Computed values

formula; system; theory; remark; result
α-cristobalite SiO2(101) with 4.9 single silanols per nm²; "gain peak (mostly the twist of CH2 bonded to two C; the higher in wavenumber of 2 such) in the infrared difference spectrum (after less before, reacting groups only, field normal to the surface, 20 cm-1 line width) of the step O-H* + Ir(EtCp)(cod) → O-Ir(cod)* + EtCpH (cod = 1,5-cyclooctadiene), 1.6 nm² cell"; r2SCAN+rVV10; "such values missed their lab check in r2SCAN+rVV10; the product may have lower forms"; harmonic frequency ω 1258 cm⁻¹
aminated monoclinic HfO2(001), with 3.8 bridging NH2 and 3.8 bridging OH per nm²; "F atom (in F5Mo; bonded to Mo; F-Mo 1.87 Å) of reacted MoF6 (split into F5Mo (on O) and F (on Hf)), coverage 0.95 per nm²"; r2SCAN on r2SCAN+rVV10 geometries; "the surface is metastable, as it has a lower form; other products may be lower"; ground-state Bader charge of F -0.60 e